Calculated properties

Task: estimate the r²SCAN+rVV10 result for Se adatom (on S face) on free-standing Janus 2H-WSSe monolayer (remark: such values missed their lab check).
Answer: (0/+) level relative to the valence band maximum -0.27 eV, donor ionization energy (0/+) 2.12 eV, (+1/0) transition level referenced to vacuum -5.94 eV, acceptor ionization energy (−/0) 2.22 eV, (−/0) level's depth below the conduction band minimum -0.37 eV and (0/-1) transition level referenced to vacuum -3.45 eV

Q: What does HSE06 on r²SCAN geometries give for an O atom (neighbours Ga at 1.85 Å (which has 4 O), Zn at 1.90 Å (4 O), Zn at 1.92 Å (3 O); 2.45 Å from the defect) at interstitial H (charge 0; as H on metal; nearest metals Zn at 1.6 Å, Zn at 1.7 Å, Zn at 2.6 Å, Zn at 2.7 Å and Ga at 3.3 Å) in gallium zinc oxide (amorphous, 1 Ga per 5 Zn) (remark: a learned potential made the glass; the structure isn't a minimum in HSE06; this form is never the stable one in HSE06)?
A: The s-projected atomic spin population (PAW sphere) is 0.002 electrons and the p component of the local spin magnetization in the PAW sphere is 0.099 electrons.